Compound, Space group, Functional, Remark, Energy relative to the composition-weighted average of RbMgSb and AgMgSb in their P4/nmm forms [meV atom⁻¹]
RbAgMg2Sb2, P4mm, DFT (LDA), doubtful: it includes the strain energy of another functional's geometry, 75.74